First-principles data

compound & case & functional & remark & result \\
\hline
non-crystalline In–Ga–Zn oxide with [In]:[Ga]:[Zn] = 1:3:2 & Ga atom (bonded to 4 O; 3.16 Å from the defect) at an O vacancy holding one H (charge +1; as H on metal; the missing O was bonded to 2 In and 1 Ga; nearest metals Ga at 1.8 Å, In at 2.1 Å, In at 2.2 Å, Ga at 3.1 Å and Ga at 3.2 Å) & r2SCAN & not checked against measurements; a learned potential made the glass; without the cell's charged background, about 0.2 eV higher per unit of positive charge; with the core hole its sign may differ & initial-state contribution to the Ga 1s binding energy shift from the average over Ga atoms in the defect-free film -0.38 eV; Ga 1s binding energy shift in the initial-state approximation, relative to the same atom without the defect 0.14 eV \\
the gas-phase dissociative electron attachment e⁻ + SbH2F → SbHF + H⁻ & - & PBE0-D3(BJ)//ωB97X-D3(BJ) & not checked against measurements & reaction threshold energy from thermochemistry at 0 K 2.07 eV \\
reactant complex of the gas-phase reaction Al(CH3CH(CH3)O)(CH3)2 + cyclo[OSiH2OSiH2OSiH2OSiH2] → Al(OSiH2OSiH2OSiH2OSiH2OCH(CH3)2)(CH3)2 & singlet; second reactant: a molecular model of a siloxane ring of four Si; surface modeled: silica & PBE0-D3(BJ)//ωB97X-D3(BJ) & not checked against measurements & ΔH_298 with respect to the isolated reactants -71.0 kJ/mol \\
rutile TiO2 & (101) film at +0.5% biaxial strain, space group P1, the ideal rutile cell's axes & PBEsol & the same calculation in PBEsol on the r2SCAN+rVV10 structure missed its lab check; its symmetry isn't settled & high-frequency dielectric constant along a 7.17; bb component of the electronic dielectric tensor 7.19; cc component of the high-frequency dielectric tensor ε$_∞$ 8.76 \\